{"formula": "Ca3MgTe2Br4", "sg": "R3m, rhombohedral", "xc": "r2SCAN+rVV10", "density [g/cm3]": 3.86, "energy relative to the most stable decomposition products [meV/atom]": 19, "cohesive energy per atom [eV per atom]": 3.89}
{"formula": "TiNi4Be8", "sg": "I4/mmm, tetragonal", "xc": "r2SCAN", "density [g/cm3]": 4.87, "energy relative to the most stable decomposition products [meV/atom]": 102, "cohesive energy per atom [eV per atom]": 4.42, "DOS at the Fermi level [per eV per atom]": 0.54}
{"formula": "Ti3O5", "sg": "Cc, monoclinic", "xc": "r2SCAN+U", "density [g/cm3]": 4.25, "energy relative to the most stable decomposition products [meV/atom]": -8, "expt.": "Ti3O5 (C2/m): density 4.24 g/cm³ (298 K)"}
{"formula": "CaIn4Se7", "sg": "C2", "xc": "r2SCAN", "density [g/cm3]": 4.67, "energy relative to the most stable decomposition products [meV/atom]": 56, "cohesive energy per atom [eV per atom]": 3.36}
{"formula": "K2HgCd3Te5", "sg": "P-1", "xc": "r2SCAN", "density [g/cm3]": 5.05, "energy relative to the most stable decomposition products [meV/atom]": 25, "cohesive energy per atom [eV per atom]": 2.22}
{"formula": "VW2Se2S2", "sg": "P-1, triclinic", "xc": "r2SCAN+rVV10", "density [g/cm3]": 8.57, "energy relative to the most stable decomposition products [meV/atom]": 120, "cohesive energy per atom [eV per atom]": 5.48}
{"formula": "TiNi4H", "sg": "Cmmm", "xc": "r2SCAN", "density [g/cm3]": 8.11, "energy relative to the most stable decomposition products [meV/atom]": 15, "cohesive energy per atom [eV per atom]": 4.57, "DOS at the Fermi level [per eV per atom]": 0.20}
{"formula": "WAs2Te2", "sg": "P3m1, trigonal", "xc": "r2SCAN+rVV10", "density [g/cm3]": 7.52, "energy relative to the most stable decomposition products [meV/atom]": 30, "cohesive energy per atom [eV per atom]": 3.92}
{"formula": "LiB3O5", "sg": "P21", "xc": "r2SCAN", "density [g/cm3]": 3.03, "energy relative to the most stable decomposition products [meV/atom]": 158, "cohesive energy per atom [eV per atom]": 6.25, "expt.": "LiB3O5 (orthorhombic, Pna21): density 2.48 g/cm³"}
{"formula": "CaCo2B6", "sg": "Immm, orthorhombic", "xc": "r2SCAN", "density [g/cm3]": 4.69, "cohesive energy per atom [eV per atom]": 5.76, "DOS at the Fermi level [per eV per atom]": 0.198}
{"formula": "Lu5CN4", "sg": "P4/nmm", "xc": "r2SCAN", "density [g/cm3]": 11.59, "energy relative to the most stable decomposition products [meV/atom]": 66, "cohesive energy per atom [eV per atom]": 6.53, "DOS at the Fermi level [per eV per atom]": 0.27}
{"formula": "Pb2CrVO7F", "sg": "P21, monoclinic", "xc": "r2SCAN+U", "density [g/cm3]": 5.90, "energy relative to the most stable decomposition products [meV/atom]": 8}
{"formula": "NbMnFeCo", "sg": "F-43m, cubic", "xc": "r2SCAN", "density [g/cm3]": 8.37, "energy relative to the most stable decomposition products [meV/atom]": 94, "cohesive energy per atom [eV per atom]": 4.82, "DOS at the Fermi level [per eV per atom]": 0.48}
{"formula": "Si3As11", "sg": "Pm, monoclinic", "xc": "r2SCAN+rVV10", "density [g/cm3]": 4.57, "energy relative to the most stable decomposition products [meV/atom]": 30, "cohesive energy per atom [eV per atom]": 3.47}
{"formula": "AuInS2", "sg": "I-42d", "xc": "r2SCAN+rVV10", "density [g/cm3]": 6.55, "cohesive energy per atom [eV per atom]": 3.52, "DOS at the Fermi level [per eV per atom]": 0.006}
{"formula": "SnGe2O6", "sg": "P-31m, trigonal", "xc": "r2SCAN", "density [g/cm3]": 6.57, "energy relative to the most stable decomposition products [meV/atom]": 21, "cohesive energy per atom [eV per atom]": 4.93}
{"formula": "HfTiNb2O6N2", "sg": "P-1, triclinic", "xc": "r2SCAN", "density [g/cm3]": 6.93, "cohesive energy per atom [eV per atom]": 6.94}
{"formula": "Pd5Si3", "sg": "Amm2", "xc": "r2SCAN", "density [g/cm3]": 8.32, "energy relative to the most stable decomposition products [meV/atom]": 64, "cohesive energy per atom [eV per atom]": 4.89, "DOS at the Fermi level [per eV per atom]": 0.18}
{"formula": "La2CuThO6", "sg": "P4/mmm, tetragonal", "xc": "r2SCAN", "density [g/cm3]": 7.70, "energy relative to the most stable decomposition products [meV/atom]": 1, "cohesive energy per atom [eV per atom]": 6.74}
{"formula": "MgSiO3", "sg": "Pbcn", "xc": "r2SCAN", "density [g/cm3]": 3.10, "energy relative to the most stable decomposition products [meV/atom]": 6, "cohesive energy per atom [eV per atom]": 6.04, "expt.": "density 3.1 g/cm³ (protoenstatite, 293 K)"}
{"formula": "CsPbF3", "sg": "P4mm, tetragonal", "xc": "r2SCAN+rVV10", "density [g/cm3]": 6.03, "energy relative to the most stable decomposition products [meV/atom]": 16, "cohesive energy per atom [eV per atom]": 4.04, "expt.": "CsPbF3 (Pm-3m): density 6 g/cm³"}
{"formula": "RhIrSe3", "sg": "R-3, rhombohedral", "xc": "r2SCAN+rVV10", "density [g/cm3]": 9.37, "cohesive energy per atom [eV per atom]": 4.72}
{"formula": "Mg3Ga8Se9S6", "sg": "P1, triclinic", "xc": "r2SCAN", "density [g/cm3]": 4.03, "energy relative to the most stable decomposition products [meV/atom]": 36, "cohesive energy per atom [eV per atom]": 3.56}
{"formula": "TiTaVO6", "sg": "P42nm, tetragonal", "xc": "r2SCAN", "density [g/cm3]": 6.40}
{"formula": "Mg3Bi2", "sg": "P42/nmc, tetragonal", "xc": "r2SCAN", "density [g/cm3]": 5.21, "energy relative to the most stable decomposition products [meV/atom]": 7, "cohesive energy per atom [eV per atom]": 2.26, "expt.": "Mg3Bi2 (P-3m1): density 5.945 g/cm³ (298 K)"}
{"formula": "Ni8Cu", "sg": "I4/mmm, tetragonal", "xc": "r2SCAN", "density [g/cm3]": 9.28, "energy relative to the most stable decomposition products [meV/atom]": 30, "cohesive energy per atom [eV per atom]": 4.54, "DOS at the Fermi level [per eV per atom]": 1.31}
{"formula": "Ga2O3", "sg": "C2/c, monoclinic", "xc": "r2SCAN", "density [g/cm3]": 6.01, "cohesive energy per atom [eV per atom]": 4.90, "expt.": "Ga2O3 (C2/m): cohesive energy 4.94 eV per atom (heats of formation); Ga2O3 (α (corundum type), R-3c): density 6.4762 g/cm³ (297 K, X-ray density)"}
{"formula": "Cs4HgCdSn2", "sg": "P42/m, tetragonal", "xc": "r2SCAN+rVV10", "density [g/cm3]": 4.86, "energy relative to the most stable decomposition products [meV/atom]": 44, "cohesive energy per atom [eV per atom]": 1.81}
{"formula": "Ra4Ba2Hf5TiO18", "sg": "P-3m1", "xc": "r2SCAN", "density [g/cm3]": 9.16, "energy relative to the most stable decomposition products [meV/atom]": 9, "cohesive energy per atom [eV per atom]": 6.80}
{"formula": "MgNb6O16", "sg": "P1, triclinic", "case": "no spin", "xc": "r2SCAN", "density [g/cm3]": 5.05, "cohesive energy per atom [eV per atom]": 6.57}
{"formula": "TlGeTe2", "sg": "P21/c, monoclinic", "xc": "r2SCAN+rVV10", "density [g/cm3]": 6.26, "energy relative to the most stable decomposition products [meV/atom]": 24, "cohesive energy per atom [eV per atom]": 3.03}
{"formula": "Hf2AlN MAX phase", "sg": "P63/mmc", "xc": "r2SCAN", "density [g/cm3]": 10.57, "energy relative to the most stable decomposition products [meV/atom]": 34, "cohesive energy per atom [eV per atom]": 6.45, "DOS at the Fermi level [per eV per atom]": 0.32}